First-principles data

Formula, System, Theory, Mean atomic volume [Å3/atom]
beta-NaFeO2-type magnesium silicon nitride, ε_biax = -1% in the (100) plane, DFT (PBEsol), 10.5